First-principles data

With DFT (r2SCAN), we obtain for the (001) surface of silicon after addition of 1 Al and 3 H (geometry 885743) an energy from the start of -1.74 eV.